Within PBE0-D4//rev-vdW-DF2, solid Cr(thd)2(bipy) (molecular crystal, space group Pbcn, 4 formula units per primitive cell) (remark: the same calculation in rev-vdW-DF2 missed its lab check on differences between like compounds) is found to have a static sublimation energy without vibrational contributions of 146.6 kJ/mol, a subl. enthalpy (298 K, ΔE_static − 2RT approximation) of 141.6 kJ/mol and a static sublimation energy (D4 dispersion term only) of 183.5 kJ/mol.

solid Fe(C5H6ClO2)3 (C5H6ClO2 has SMILES CC(=O)C(Cl)=C(C)[O-]) (molecular solid, C2/c, 2 f.u. per primitive cell) was studied in PBE0-D4//rev-vdW-DF2 (remark: the same calculation in rev-vdW-DF2 missed its lab check on differences between like compounds), where its static sublimation energy without vibrational contributions equals 137.1 kJ/mol, its subl. enthalpy (298 K, ΔE_static − 2RT approximation) equals 132.2 kJ/mol and its static sublimation energy (D4 dispersion term only) equals 150.4 kJ/mol.

Within r2SCAN+rVV10//rev-vdW-DF2, solid Sc(C5HMe4)3 (C5HMe4 has SMILES Cc1c(C)c(C)[cH-]c1C) (molecular crystal, SG R-3, 2 f.u./primitive cell, hypothetical packing modeled on the Lu analog) (remark: the same calculation in rev-vdW-DF2 missed its lab check on differences between like compounds) is found to have a static sublimation energy without vibrational contributions of 158.7 kJ/mol and a Δ_subH at 298 K of 153.5 kJ/mol.

Within r2SCAN-D4//rev-vdW-DF2, the sublimation Ga2(C11H23NO3)2(Me)2(s) → Ga2(C11H23NO3)2(Me)2(g) (C11H23NO3 has SMILES COCCN(CC(C)(C)[O-])CC(C)(C)[O-]) (molecular solid, space group P-1, 1 formula unit in the primitive cell, assumed isostructural with the aluminum analog) (remark: the same calculation in rev-vdW-DF2 missed its lab check on differences between like compounds) is found to have a static sublimation energy without vibrational contributions of 179.5 kJ/mol, a Δ_subH at 298 K of 172.6 kJ/mol and a static sublimation energy (D4 dispersion term only) of 116.7 kJ/mol.

solid Cr(C6H9)(C5H5)(CO)2 (C6H9 has SMILES C1=CCCC[CH-]1) (molecular crystal, space group P21/c, 4 formula units per primitive cell) was studied in rev-vdW-DF2 (remark: this method missed its lab check on differences between like compounds; this functional's sublimation energies depend on the pseudopotentials), where its static sublimation energy without vibrational contributions equals 105.9 kJ/mol, its Δ_subH at 298 K equals 100.6 kJ/mol, its E(unrelaxed isolated molecule) − E(crystal per molecule) equals 107.5 kJ/mol and its single-molecule energy change on optimisation in vacuo from the solid-state geometry equals -1.6 kJ/mol.

the sublimation reaction 2 HgI2(s) → Hg2I4(g) (layered solid with I41/amd symmetry and 8 formula units per primitive unit cell) was studied in rev-vdW-DF2 (remark: this method missed its lab check on differences between like compounds; this functional's sublimation energies depend on the pseudopotentials), where its static sublimation energy without vibrational contributions equals 146.6 kJ/mol and its Δ_subH at 298 K equals 141.6 kJ/mol.

Within rev-vdW-DF2, solid Fe(C17H29)(C13H19) (C17H29 has SMILES CC(C)(C)c1cc(C(C)(C)C)[c-](C(C)(C)C)c1, C13H19 has SMILES C=C(C)[CH-]C1=CCC2CC1C2(C)C) (molecular solid, space group P212121, 4 formula units in the primitive cell) (remark: this method missed its lab check on differences between like compounds; this functional's sublimation energies depend on the pseudopotentials) is found to have a static sublimation energy without vibrational contributions of 141.6 kJ/mol, a subl. enthalpy (298 K, ΔE_static − 2RT approximation) of 136.6 kJ/mol, an E(unrelaxed isolated molecule) − E(crystal per molecule) of 144.5 kJ/mol and a single-molecule energy change on optimisation in vacuo from the solid-state geometry of -2.9 kJ/mol.

solid Ru(C5Me5)(CO)2Cl (ordered model of a disordered molecular solid, P-1 symmetry, primitive-cell Z = 2) was studied in PBE0-D4//rev-vdW-DF2 (remark: the same calculation in rev-vdW-DF2 missed its lab check on differences between like compounds), where its static sublimation energy without vibrational contributions equals 101.2 kJ/mol, its Δ_subH at 298 K equals 96.1 kJ/mol and its static sublimation energy (D4 dispersion term only) equals 94.5 kJ/mol.

Within PBE0-D4//rev-vdW-DF2, solid C2F6Te2 (SMILES FC(F)(F)[Te][Te]C(F)(F)F) (molecular solid, P21/c, 4 f.u. per primitive cell) (remark: the same calculation in rev-vdW-DF2 missed its lab check on differences between like compounds) is found to have a static sublimation energy without vibrational contributions of 70.3 kJ/mol, a Δ_subH at 298 K of 65.8 kJ/mol and a static sublimation energy (D4 dispersion term only) of 71.4 kJ/mol.

solid Os(C11H17)(C7H5F6) (C11H17 has SMILES CCc1c(C)c(C)[c-](C)c1C, C7H5F6 has SMILES C=C(C=C([CH2-])C(F)(F)F)C(F)(F)F) (molecular crystal, space group P21, 2 formula units per primitive cell, hypothetical packing copied from the Ru analogue) was studied in rev-vdW-DF2 (remark: this method missed its lab check on differences between like compounds; this functional's sublimation energies depend on the pseudopotentials), where its static sublimation energy without vibrational contributions equals 111.8 kJ/mol, its subl. enthalpy (298 K, ΔE_static − 2RT approximation) equals 106.9 kJ/mol, its E(unrelaxed isolated molecule) − E(crystal per molecule) equals 119.8 kJ/mol and its single-molecule energy change on optimisation in vacuo from the solid-state geometry equals -8.0 kJ/mol.

Within r2SCAN-D4//rev-vdW-DF2, Ru(C3H9O3P)4H2(s) (C3H9O3P = COP(OC)OC in SMILES notation) (molecular solid, P-1, 6 f.u. per primitive cell) (remark: the same calculation in rev-vdW-DF2 missed its lab check on differences between like compounds) is found to have a static sublimation energy without vibrational contributions of 141.1 kJ/mol, a subl. enthalpy (298 K, ΔE_static − 2RT approximation) of 136.2 kJ/mol and a static sublimation energy (D4 dispersion term only) of 95.8 kJ/mol.

solid Os(C16H20) (C16H20 has SMILES CC(C)(c1ccc[cH-]1)C(C)(C)c1ccc[cH-]1) (molecular crystal, space group P21/c, 12 formula units per primitive cell, hypothetical packing copied from the Ru analogue) was studied in rev-vdW-DF2 (remark: this method missed its lab check on differences between like compounds; this functional's sublimation energies depend on the pseudopotentials), where its static sublimation energy without vibrational contributions equals 114.5 kJ/mol, its subl. enthalpy (298 K, ΔE_static − 2RT approximation) equals 109.5 kJ/mol, its E(unrelaxed isolated molecule) − E(crystal per molecule) equals 116.0 kJ/mol and its single-molecule energy change on optimisation in vacuo from the solid-state geometry equals -1.5 kJ/mol.